When the point defect Mg(Sc) in ScAl7N8 (Cm) (chemically ordered alloy) is calculated with DD-RSH-CAM, the r_min(Mg–N), charge state q = +1 is 1.95 Å, the distance of the Mg atom from the lattice site, charge +1 is 0.06 Å, the r_min(Mg–N), charge state q = 0 is 1.97 Å, the distance of the Mg atom from the lattice site, charge 0 is 0.08 Å, the r_min(Mg–N), charge state q = -1 is 2.01 Å and the distance of the Mg atom from the lattice site, charge -1 is 0.03 Å.

We ran DFT-r2SCAN on the point defect Mg(i) in zinc-blende boron nitride and found that its r_min(Mg–N), charge state q = +1 is 1.77 Å and its r_min(Mg–N), charge state q = 0 is 1.75 Å.